Calculated properties

When the Si dangling bond with one Ge, one O and one Si neighbour near the interface of HfO2/SiO2 on (001)-oriented Si0.75Ge0.25 strained to Si (0.6 Å into the Si0.75Ge0.25 from interface 1, the upper (001) face of Si0.75Ge0.25 against SiO2, total charge 0, reaction: Si• + H2 → Si-H + H) is calculated with RPBE + transition-state theory with a kT/h prefactor (remark: one path at one site in one model; the released atom ends up bonded, not free; the same calculation in HSE06 missed its lab check), the log10 of the zero-point-corrected forward rate per second (at 125 °C) is 4.5 and the log10 of the zero-point-corrected forward rate per second (at 400 °C) is 8.1.
We ran HISS + transition-state theory with a kT/h prefactor on V_O near the orthorhombic Hf0.5Zr0.5O2(100)/amorphous SiO2 interface (0.7 Å into the orthorhombic Hf0.5Zr0.5O2 from interface 1, total charge +2, reaction: H in the O vacancy + H on a nearby anion → the vacancy + H2) (remark: one path at one site in one model; not checked against measurements) and found that its log10 of the zero-point-corrected forward rate per second (at 125 °C) is -1.5, its log10 of the zero-point-corrected forward rate per second (at 400 °C) is 4.6, its log10 of the zero-point-corrected reverse rate per second (at 125 °C) is 9.9 and its log10 of the zero-point-corrected reverse rate per second (at 400 °C) is 11.4.
We ran r2SCAN + transition-state theory with a kT/h prefactor on V_O near the a-HfO2/a-In2O3 interface (0.7 Å into the amorphous HfO2 from interface 2, total charge +1, reaction: H in the O vacancy → the vacancy + H on a nearby anion) (remark: one path at one site in one model; may include a change elsewhere in the stack; not checked against measurements) and found that its log10 of the zero-point-corrected forward rate per second (at 125 °C) is -10.4 and its log10 of the zero-point-corrected forward rate per second (at 400 °C) is -0.6.
When an S vacancy near the interface of amorphous SiO2 on monolayer MoS2 (1.5 Å into the monolayer MoS2 from interface 1, total charge +1, reaction: H in the S vacancy → the vacancy + H on a nearby anion) is calculated with r2SCAN+rVV10 + transition-state theory with a kT/h prefactor (remark: one path at one site in one model; may include a change elsewhere in the stack; not checked against measurements), the log10 of the zero-point-corrected forward rate per second (at 125 °C) is -8.3, the log10 of the zero-point-corrected forward rate per second (at 400 °C) is 0.6, the log10 of the zero-point-corrected reverse rate per second (at 125 °C) is -0.8 and the log10 of the zero-point-corrected reverse rate per second (at 400 °C) is 5.1.
When a •N≡Ga3 center near the Si3N4 interface with polar Al0.25Ga0.75N surfaces (0.9 Å into the Al0.25Ga0.75N from interface 2, the N face, (000-1), of Al0.25Ga0.75N against Si3N4, total charge 0, reaction: N-H + H′2 → N-H′ + HH′) is calculated with r2SCAN + transition-state theory with a kT/h prefactor (remark: one path at one site in one model; an end point may not be fully relaxed; more than one step, with one saddle converged; not checked against measurements), the log10 of the zero-point-corrected forward rate per second (at 125 °C) is 2.5 and the log10 of the zero-point-corrected forward rate per second (at 400 °C) is 7.0.
We ran HSE06 + transition-state theory with a kT/h prefactor on V_N defect in the interface region of SiO2 on GaN(1-100) (0.5 Å into the GaN from interface 1, total charge +2, reaction: H in the N vacancy → the vacancy + H on a nearby anion) (remark: one path at one site in one model; not checked against measurements) and found that its log10 of the zero-point-corrected forward rate per second (at 125 °C) is -16.8, its log10 of the zero-point-corrected forward rate per second (at 400 °C) is -4.4, its log10 of the zero-point-corrected reverse rate per second (at 125 °C) is -23.8 and its log10 of the zero-point-corrected reverse rate per second (at 400 °C) is -8.6.
When V_O near the a-SiO2/a-InGaZnO4 interface (0.1 Å into the amorphous SiO2 from interface 2, total charge 0, reaction: the O vacancy + H2 → 2 H on its cations) is calculated with HISS + transition-state theory with a kT/h prefactor (remark: one path at one site in one model; not checked against measurements), the log10 of the zero-point-corrected forward rate per second (at 125 °C) is -4.3, the log10 of the zero-point-corrected forward rate per second (at 400 °C) is 3.0, the log10 of the zero-point-corrected reverse rate per second (at 125 °C) is -17.4 and the log10 of the zero-point-corrected reverse rate per second (at 400 °C) is -4.8.
When a regular C-C bond near the SiO2/4H-SiC interface (polar faces, model 4) (1.1 Å into the 4H-SiC from interface 1, the Si face, (0001), of 4H-SiC against SiO2, total charge 0, reaction: C-C + H2 → C-H + H-C) is calculated with HSE06 + transition-state theory with a kT/h prefactor (remark: one path at one site in one model; not checked against measurements), the log10 of the zero-point-corrected forward rate per second (at 125 °C) is -33.2, the log10 of the zero-point-corrected forward rate per second (at 400 °C) is -14.1, the log10 of the zero-point-corrected reverse rate per second (at 125 °C) is -29.5 and the log10 of the zero-point-corrected reverse rate per second (at 400 °C) is -11.9.
When a Si dangling bond (backed by three Si) near the interface of SiO2 on Si(001) (0.7 Å into the Si from interface 2, total charge 0, reaction: Si• + H2 → Si-H + H) is calculated with RPBE + transition-state theory with a kT/h prefactor (remark: one path at one site in one model; the released atom ends up bonded, not free; an end point may not be fully relaxed; more than one step, with one saddle converged; the same calculation in HSE06 missed its lab check), the log10 of the zero-point-corrected forward rate per second (at 125 °C) is -2.5, the log10 of the zero-point-corrected forward rate per second (at 400 °C) is 4.0, the log10 of the zero-point-corrected reverse rate per second (at 125 °C) is 1.5 and the log10 of the zero-point-corrected reverse rate per second (at 400 °C) is 6.4.
When an O vacancy near the interface of amorphous HfO2 on amorphous InGaZn4O7 (6.7 Å into the amorphous InGaZn4O7 from interface 1, total charge 0, reaction: the O vacancy + H2 → 2 H on its cations) is calculated with RPBE + transition-state theory with a kT/h prefactor (remark: one path at one site in one model; not checked against measurements), the log10 of the zero-point-corrected forward rate per second (at 125 °C) is -5.8, the log10 of the zero-point-corrected forward rate per second (at 400 °C) is 2.1, the log10 of the zero-point-corrected reverse rate per second (at 125 °C) is 5.6 and the log10 of the zero-point-corrected reverse rate per second (at 400 °C) is 8.8.
When an O vacancy near the interface of amorphous HfO2 on amorphous InGa3Zn2O8 (6.3 Å into the amorphous InGa3Zn2O8 from interface 2, total charge +1, reaction: H in the O vacancy → the vacancy + H on a nearby anion) is calculated with HSE06 + transition-state theory with a kT/h prefactor (remark: one path at one site in one model; not checked against measurements), the log10 of the zero-point-corrected forward rate per second (at 125 °C) is -2.8, the log10 of the zero-point-corrected forward rate per second (at 400 °C) is 3.8, the log10 of the zero-point-corrected reverse rate per second (at 125 °C) is -10.2 and the log10 of the zero-point-corrected reverse rate per second (at 400 °C) is -0.5.
When near-interface O vacancy in Si4O5N2/Si(001) (4.7 Å into the amorphous Si4O5N2 from interface 1, total charge +1, reaction: among the atoms of Si-H-Si, a step that breaks Si-H and forms N-H) is calculated with r2SCAN + transition-state theory with a kT/h prefactor (remark: one path at one site in one model; a more direct path may be much lower; not checked against measurements), the log10 of the zero-point-corrected forward rate per second (at 125 °C) is -22.3 and the log10 of the zero-point-corrected forward rate per second (at 400 °C) is -7.7.
When the Si_2O≡Si• center near the interface in model 2 of HfO2/SiO2 on Si(001) (0.5 Å into the Si from interface 1, the upper (001) face of Si against SiO2, total charge +1, reaction: Si-H + H on an anion → bare Si + H2) is calculated with HSE06 + transition-state theory with a kT/h prefactor (remark: one path at one site in one model; the reactants have a lower arrangement; this method missed its lab check), the log10 of the zero-point-corrected forward rate per second (at 125 °C) is 4.2 and the log10 of the zero-point-corrected forward rate per second (at 400 °C) is 8.0.
We ran r2SCAN + transition-state theory with a kT/h prefactor on an O dangling bond (backed by one Ge) near the interface of GeO2 on Ge(001) (5.0 Å into the amorphous GeO2 from interface 2, total charge 0, reaction: O-H → bare O + H on a nearby anion) (remark: one path at one site in one model; not checked against measurements) and found that its log10 of the zero-point-corrected forward rate per second (at 125 °C) is -9.3 and its log10 of the zero-point-corrected forward rate per second (at 400 °C) is 0.0.
We ran HISS + transition-state theory with a kT/h prefactor on a regular Si-Si bond near the interface of SiO2 on relaxed Si0.25Ge0.75(001) (0.7 Å into the Si0.25Ge0.75 from interface 2, total charge +1, reaction: Si-H-Si → Si-Si + H on a nearby anion) (remark: one path at one site in one model; not checked against measurements) and found that its log10 of the zero-point-corrected forward rate per second (at 125 °C) is -12.9 and its log10 of the zero-point-corrected forward rate per second (at 400 °C) is -2.1.
We ran r2SCAN + transition-state theory with a kT/h prefactor on V_O near the a-Al2O3/a-InGaZn4O7 interface (2.2 Å into the amorphous InGaZn4O7 from interface 1, total charge +1, reaction: H in the O vacancy → the vacancy + H on a nearby anion) (remark: one path at one site in one model; not checked against measurements) and found that its log10 of the zero-point-corrected forward rate per second (at 125 °C) is -5.6, its log10 of the zero-point-corrected forward rate per second (at 400 °C) is 2.2, its log10 of the zero-point-corrected reverse rate per second (at 125 °C) is -4.4 and its log10 of the zero-point-corrected reverse rate per second (at 400 °C) is 2.9.
When ordinary oxygen site in the vicinity of the interface of amorphous HfO2 on amorphous InGaZnO4 (0.1 Å into the amorphous InGaZnO4 from interface 2, total charge +1, reaction: O-H → H on another O, sought towards the channel's middle) is calculated with HISS + transition-state theory with a kT/h prefactor (remark: one path at one site in one model; not checked against measurements), the log10 of the zero-point-corrected forward rate per second (at 125 °C) is 1.9, the log10 of the zero-point-corrected forward rate per second (at 400 °C) is 6.6, the log10 of the zero-point-corrected reverse rate per second (at 125 °C) is 0.4 and the log10 of the zero-point-corrected reverse rate per second (at 400 °C) is 5.7.
We ran HSE06 + transition-state theory with a kT/h prefactor on a near-interface Si dangling bond with three Si back-bonds at Si2N2O/Si(001) (1.0 Å into the Si from interface 2, total charge +1, reaction: Si-H + H in a bond of the channel → bare Si + H2) (remark: one path at one site in one model; the H2 is bound to the site; the reactants have a lower arrangement; this method missed its lab check) and found that its log10 of the zero-point-corrected forward rate per second (at 125 °C) is 3.9 and its log10 of the zero-point-corrected forward rate per second (at 400 °C) is 7.8.
We ran HISS + transition-state theory with a kT/h prefactor on V_O near the interface of Al2O3 with cation-terminated In0.5Ga0.5As(001) (0.1 Å into the In0.5Ga0.5As from interface 1, the upper cation-terminated (001) face of In0.5Ga0.5As against Al2O3, total charge +1, reaction: H in the O vacancy → the vacancy + H on a nearby anion) (remark: one path at one site in one model; not checked against measurements) and found that its log10 of the zero-point-corrected forward rate per second (at 125 °C) is -8.1, its log10 of the zero-point-corrected forward rate per second (at 400 °C) is 0.7, its log10 of the zero-point-corrected reverse rate per second (at 125 °C) is -8.3 and its log10 of the zero-point-corrected reverse rate per second (at 400 °C) is 0.6.
When an O-Hf2 dangling bond near the amorphous-HfO2/monolayer-WSe2 heterointerface (1.2 Å into the amorphous HfO2 from interface 2, total charge 0, reaction: O-H → bare O + H on a nearby anion) is calculated with HSE06+D3(BJ) + transition-state theory with a kT/h prefactor (remark: one path at one site in one model; may include a change elsewhere in the stack; not checked against measurements), the log10 of the zero-point-corrected forward rate per second (at 125 °C) is 9.8 and the log10 of the zero-point-corrected forward rate per second (at 400 °C) is 11.3.
We ran r2SCAN + transition-state theory with a kT/h prefactor on silicon dangling bond with two Si neighbors and one O neighbor, near the interface between Si(001) and Al2O3 (0.6 Å into the Si from interface 2, the lower (001) face of Si against Al2O3, total charge +1, reaction: Si-H + H on an anion → bare Si + H2) (remark: one path at one site in one model; the reactants have a lower arrangement; the same calculation in HSE06 missed its lab check) and found that its log10 of the zero-point-corrected forward rate per second (at 125 °C) is 10.2 and its log10 of the zero-point-corrected forward rate per second (at 400 °C) is 11.5.
We ran r2SCAN+rVV10 + transition-state theory with a kT/h prefactor on a Si dangling bond back-bonded to three C atoms near the Al2O3/4H-SiC(0001) interface (0.8 Å into the 4H-SiC from interface 1, the Si face, (0001), of 4H-SiC against Al2O3, total charge 0, reaction: Si• + H2 → Si-H + H) (remark: one path at one site in one model; the same calculation in HSE06 missed its lab check) and found that its log10 of the zero-point-corrected forward rate per second (at 125 °C) is 8.0 and its log10 of the zero-point-corrected forward rate per second (at 400 °C) is 10.2.
When an unsaturated Si bond with three Si back-bonds near the SiO2/Si0.75Ge0.25(001) interface, Si0.75Ge0.25 being strained to Si (0.8 Å into the Si0.75Ge0.25 from interface 2, total charge 0, reaction: Si• + H2 → Si-H + H) is calculated with RPBE + transition-state theory with a kT/h prefactor (remark: one path at one site in one model; the released atom ends up bonded, not free; an end point may not be fully relaxed; the same calculation in HSE06 missed its lab check), the log10 of the zero-point-corrected forward rate per second (at 125 °C) is 0.9 and the log10 of the zero-point-corrected forward rate per second (at 400 °C) is 6.0.
When an O vacancy near the interface of amorphous Al2O3 on amorphous InGa3Zn2O8 (6.7 Å into the amorphous InGa3Zn2O8 from interface 2, total charge 0, reaction: the O vacancy + H2 → 2 H on its cations) is calculated with RPBE + transition-state theory with a kT/h prefactor (remark: one path at one site in one model; not checked against measurements), the log10 of the zero-point-corrected forward rate per second (at 125 °C) is -0.2, the log10 of the zero-point-corrected forward rate per second (at 400 °C) is 5.4, the log10 of the zero-point-corrected reverse rate per second (at 125 °C) is 5.3 and the log10 of the zero-point-corrected reverse rate per second (at 400 °C) is 8.6.
When a V_O defect in the vicinity of the interface between Al2O3 and the Ga-terminated (001) surface of GaAs (1.1 Å into the amorphous Al2O3 from interface 1, the upper cation-terminated (001) face of GaAs against Al2O3, total charge +1, reaction: H in the O vacancy → the vacancy + H on a nearby anion) is calculated with HSE06 + transition-state theory with a kT/h prefactor (remark: one path at one site in one model; not checked against measurements), the log10 of the zero-point-corrected forward rate per second (at 125 °C) is -4.0, the log10 of the zero-point-corrected forward rate per second (at 400 °C) is 3.2, the log10 of the zero-point-corrected reverse rate per second (at 125 °C) is 5.9 and the log10 of the zero-point-corrected reverse rate per second (at 400 °C) is 9.0.
When V_O near the a-Al2O3/a-In3GaZn2O8 interface (1.7 Å into the amorphous In3GaZn2O8 from interface 2, total charge 0, reaction: the O vacancy + H2 → 2 H on its cations) is calculated with r2SCAN+rVV10 + transition-state theory with a kT/h prefactor (remark: one path at one site in one model; an end point may not be fully relaxed; not checked against measurements), the log10 of the zero-point-corrected forward rate per second (at 125 °C) is -0.2, the log10 of the zero-point-corrected forward rate per second (at 400 °C) is 5.4, the log10 of the zero-point-corrected reverse rate per second (at 125 °C) is -0.1 and the log10 of the zero-point-corrected reverse rate per second (at 400 °C) is 5.5.
When a silicon dangling bond back-bonded to three nitrogen atoms near the interface of Si3N4 on polar GaN faces (1.0 Å into the amorphous Si3N4 from interface 2, the N face, (000-1), of GaN against Si3N4, total charge 0, reaction: Si-H + H2O → Si-OH + H2) is calculated with HSE06 + transition-state theory with a kT/h prefactor (remark: one path at one site in one model; not checked against measurements), the log10 of the zero-point-corrected forward rate per second (at 125 °C) is -8.7, the log10 of the zero-point-corrected forward rate per second (at 400 °C) is 0.4, the log10 of the zero-point-corrected reverse rate per second (at 125 °C) is -5.5 and the log10 of the zero-point-corrected reverse rate per second (at 400 °C) is 2.3.
We ran LC-ωPBE + transition-state theory with a kT/h prefactor on a Si dangling bond (backed by three O) near the interface of SiO2 on Si0.5Ge0.5(001) strained to Si (3.6 Å into the amorphous SiO2 from interface 2, total charge 0, reaction: Si• + HCl → Si-Cl + H) (remark: one path at one site in one model; an end point may not be fully relaxed; not checked against measurements) and found that its log10 of the zero-point-corrected forward rate per second (at 125 °C) is 5.9, its log10 of the zero-point-corrected forward rate per second (at 400 °C) is 9.0, its log10 of the zero-point-corrected reverse rate per second (at 125 °C) is -1.7 and its log10 of the zero-point-corrected reverse rate per second (at 400 °C) is 4.5.
When a Ga dangling bond back-bonded to three N atoms near the Al2O3/Al0.25Ga0.75N(0001) interface (0.9 Å into the Al0.25Ga0.75N from interface 1, the Ga face, (0001), of Al0.25Ga0.75N against Al2O3, total charge 0, reaction: Ga• + H2 → Ga-H + H) is calculated with LC-ωPBE + transition-state theory with a kT/h prefactor (remark: one path at one site in one model; not checked against measurements), the log10 of the zero-point-corrected forward rate per second (at 125 °C) is 7.5 and the log10 of the zero-point-corrected forward rate per second (at 400 °C) is 10.0.